We ran CAM-B3LYP on orthorhombic K1 Nb3 O8 [Cmcm] (single point on the r2SCAN geometry) and found that its theoretical energy gap is 7.28 eV. As measured, it has an optical gap of 3.06 eV (solid-state synthesis, photocatalyst powder).
When cadmoindite (CdIn₂S₄) is calculated with rev-vdW-DF2, the cell parameter a is 10.938 Å. In the lab, it shows a = 10.86 Å (spinel).